Simulation summary

- wolframite-type MgMoO$_{4}$ [P2/c], gold dopant on a magnesium site, sublattice concentration 1/4: LAK (remark: doubtful: it includes the strain energy of another functional's geometry) energy of substitution 7.8 eV
- BaSnS$_{3}$ [Pnma], (001) facet, 14.5 Å thick layer: LDA ionisation energy 4.6 eV
- Sc$_{4}$CSeS$_{2}$ [I4/mmm]: LDA (remark: doubtful: the cell and its end members may not have kept one structure) mixing enthalpy with respect to I4/mmm Sc$_{4}$CS$_{3}$ and I4/mmm Sc$_{4}$CSe$_{3}$ 2.408 meV atom⁻¹
- CoPt$_{2}$Ni [P4/mmm]: PBEsol+DMFT computed electronic band gap 0.0 eV
- YRhGa [Pnma], indium dopant on a gallium site, sublattice concentration 1/8: vdW-DF (remark: doubtful: it includes the strain energy of another functional's geometry) energy of substitution 0.6 eV
- IrPd$_{2}$AgO$_{6}$ [R3]: SevenNet-0 (machine-learned potential) bulk elastic modulus 128 GPa
- Ba$_{8}$IrO$_{2}$ [P-1], neutral oxygen self-interstitial, 33-atom supercell: r2SCAN+D3(BJ)-ATM (remark: doubtful: the average over energy may be far from the value at the Fermi level itself, and can even change the other way) average DOS within approximately ±0.4 eV of the Fermi level 0.790 states/eV per atom
- RhNiP [P-62m], (10-10) surface, 20.4 Å film: HSE03 average DOS within approximately ±0.2 eV of the Fermi level 0.343 states/eV per atom